DFT results

r2SCAN+rVV10 run on Tl3Bi2O4Cl3 (P4/mmm) finished: volume = 20 Å³ per atom
DFT-PBE run on CaLa2TiO6 (P21/c) finished: computed least direct gap = 3.30 eV
r2SCAN+rVV10 run on Ta2Te (P4/mmm) finished: volume = 22 Å³ per atom
DFT (r2SCAN) run on Mn2FeTaO6 (R3) finished: density = 6.65 g/cm³, energy above competing phases = 25 meV/atom, cohesive energy = 5.90 eV/atom
DFT (r2SCAN) run on SrLa3Al7Si (R3m) finished: energy of formation = -0.5 eV per atom
r2SCAN+rVV10 run on NaMn2SbTe (P1) finished: largest atomic moment = 4.14 μB, magnetisation = 0.00 T, lead of parallel spins over the best other order = -358 meV per magnetic atom
DFT (r2SCAN) run on NaPt4As2 (P42/mnm) finished: energy of formation = -0.4 eV per atom
DFT-PBE run on SrCa2Br6 (P-31m) finished: volume = 40 Å³ per atom
DFT (r2SCAN) run on PtRh2O4 (Fmmm) finished: volume = 13 Å³ per atom
r2SCAN+rVV10 run on Tl2SnS3 (C2/m) finished: net moment = 0.0 μB per atom
r2SCAN+rVV10 fit to orders, mean field run on Li3FeSe2I2 (P-4m2), transition: Néel finished: mean-field Néel temperature by the fit to orders = 1400 K
DFT-PBE run on Cs4Ag2O (I4/mmm) finished: net moment = 0.0 μB per atom